Simulation summary

monoclinic HfO2(001) after fluorination, with 7.6 bridging F per nm², recoil ejection of Hf from the surface, kick 25° from the outward normal at a random open azimuth to the Hf atom, which has 4 Hf-O and 2 Hf-F bonds to the surface and lies 1.13 Å below the highest atom, 1.06 nm² cell at 0 K, one trajectory after a recoil of 30.67 eV, the departing fragment being the kicked atoms with any ligands that hung on them, less any that have broken away by r²SCAN molecular dynamics (remark: may be off, as the trajectory didn't conserve energy well) => height gained by the departing fragment at t = 93.23 fs 3.51 Å, height gained by the departing fragment at t = 114.64 fs 4.02 Å, height gained by the departing fragment at t = 135.53 fs 4.52 Å, height gained by the departing fragment at t = 160.53 fs 5.01 Å, height gained by the departing fragment at t = 192.58 fs 5.51 Å, height gained by the departing fragment at t = 231.05 fs 6.00 Å